## W (#229), manganese impurity atom on the (110) facet, unreconstructed vicinal (5 4 1̄) surface, steps along [11̄1], terrace width 11.6 Å, one Mn per 8.2 Å of step length, Mn substituting for a step-edge W atom
DFT-PBEsol results
height relative to the unrelaxed step edge: -0.27 Å
signed horizontal distance from the ideal, unrelaxed step edge (downhill positive): -0.18 Å
minimum Mn-W distance: 2.44 Å

## TiN (#225), adsorbed O* on the (100) facet, surface: vicinal (501) (no reconstruction), step-edge direction: [010], terrace width: 10.5 Å, coverage: 1 O per 8.4 Å of step, adsorption site: step, coordination: 1 step-edge N
DFT-PBEsol results
height relative to the unrelaxed step edge: 1.17 Å
signed horizontal distance from the ideal, unrelaxed step edge (downhill positive): 0.52 Å
minimum O-N distance: 1.37 Å

## Ru (#194), adsorbed S* on the (0001) facet, unreconstructed vicinal (011̄9) surface, alternating A and B steps, mean terrace width 10.5 Å, one S per 8.1 Å of step, S in an hcp site at the close-packed A step (square microfacet), bound to 2 step-edge and 1 terrace Ru atoms
DFT-PBEsol results
height relative to the unrelaxed step edge: 1.59 Å
signed horizontal distance from the ideal, unrelaxed step edge (downhill positive): -0.72 Å
minimum S-Ru distance: 2.30 Å

## Cu (Fm-3m), solute Au on the (100) surface, unreconstructed, with the step along [011], on the vicinal (9 -1 1) surface with terraces 11.4 Å wide, one Au per 7.6 Å of step, with Au in place of a top-layer Cu atom at the step's foot
DFT-PBEsol results
height relative to the unrelaxed step edge: -1.53 Å
signed horizontal distance from the ideal, unrelaxed step edge (downhill positive): 1.42 Å
minimum Au-Cu distance: 2.53 Å

## Mo (#229), magnesium impurity atom on the (110) facet, unreconstructed vicinal (5 4 1̄) surface, steps along [11̄1], terrace width 11.5 Å, one Mg per 8.1 Å of step length, Mg substituting for a surface-layer Mo atom at the foot of the step
DFT-PBEsol results
height relative to the unrelaxed step edge: -1.98 Å
signed horizontal distance from the ideal, unrelaxed step edge (downhill positive): 1.44 Å
minimum Mg-Mo distance: 2.77 Å